First-principles data

* Ti₄RhCo intermetallic (P4/mmm): GGA-PBEsol total magnetic moment per atom 0.02 μB/atom
* rubidium calcium thorium selenide (Rb₂CaThSe₄) (P2/m), Gd_{Th} center, 1 in 4: mBEEF (remark: doubtful: it includes the strain energy of another functional's geometry) ΔE_sub 1.66 eV